PBEsol+DMFT predicts that AuPtRuV in Pmmm, orthorhombic ((100) biaxial strain, ε = -1.5%) has a highest long-lived on-site d-electron moment in the paramagnetic (PM) phase of 0.739 μB, a largest instantaneous d-shell magnetic moment of 2.003 μB and a QP mass enhancement of 1.541. PBEsol+DMFT gives PdMo2Hf3 in P4/mmm, tetragonal (same cell size and shape as Nb3Mo2Pd) a highest long-lived on-site d-electron moment in the paramagnetic (PM) phase of 0.160 μB, a largest instantaneous d-shell magnetic moment of 1.737 μB and a QP mass enhancement of 1.098.